## aqueous reaction SiF$_{3}$(Si(GeH$_{3}$)$_{3}$) + H$_{2}$O$_{2}$ → SiF$_{3}$(OSi(GeH$_{3}$)$_{3}$) + H$_{2}$O, undissociated molecules at 1 mol/L in pure water, no explicit solvent
r²SCAN-D4/SMD//B3LYP-D4 results
remark: checked against only a few measurements
G(products) − G(reactants) at 25 °C: -491.7 kJ/mol

## BaF2 (Fm-3m), fluorite-type structure, in tension along [100], other stresses relaxed
DFT (r2SCAN) results
remark: not checked against measurements; in r2SCAN an instability sets in before the peak
engineering strain corresponding to the ideal tensile strength: 50 %

## Si(100)-(2×1):H with one H per dimer atom, etch step (*Si)2(*SiH)Si• + BCl3(g) → (*Si)2(*SiH)SiCl + BCl2(g) (the dangling bond taking Cl from BCl3), 1.18 nm² cell
HSE06-D3(BJ)//r²SCAN+rVV10 results
remark: its k-points omit Γ, so the gap may be too wide
calculated energy gap E$_{g}$ of the thin slab with its surface states prior to the reaction: 1.47 eV
vacuum-referenced highest occupied eigenvalue of the slab prior to the step: -5.29 eV
E$_{LUMO}$ − E$_{vac}$ of the slab before reaction: -3.82 eV
calculated HOMO–LUMO gap of the thin slab at the transition state, including surface states: 1.35 eV
calculated thin-slab band gap including surface states after the reaction step and removal of any gaseous product: 2.10 eV
slab HOMO energy vs. vacuum after reaction, with any gas-phase product removed: -5.71 eV

## gas-phase dissociative electron attachment e⁻ + Al(OH)(Me-amd)2 → Al(OH)(Me-amd)⁻ + Me-amd, Me-amd: N,N'-dimethylacetamidinato
B2GP-PLYP-D3(BJ)//ωB97X-D3(BJ) results
remark: not checked against measurements
E$_{th}$ (thermochemical, 0 K): 4.45 eV